At the RPA@PBEsol level, AlCoCuMn (F-43m) (remark: doubtful: it includes the strain energy of another functional's geometry) shows an E_mix (ref. MnCo2Al and MnCu2Al, both Fm-3m) of 77.52 meV atom⁻¹.